DFT results

When the (110) surface of MgScAu2 in Fm-3m (14.0 Å film) is calculated with r2SCAN-L, the vacuum work function is 3.8 eV.
We ran r2SCAN meta-GGA on the (11-20) surface of Ti2Mo3 in R-3m (6.6 Å thin film) and found that its vacuum work function is 4.7 eV.
When a neutral Te vacancy defect (5-fold site) in Sn2GeTe4 in P-1 (35 atoms per supercell, pure elements as reference) is calculated with r2SCAN+rVV10+SOC (remark: doubtful: it includes the strain energy of another functional's geometry), the E_form is 1.1 eV.
We ran PET-MAD-S 1.6 (machine-learned potential) on the (100) surface of beta-TiCu4 (8.9 Å thin film) and found that its specific surface energy is 2.0 J/m2.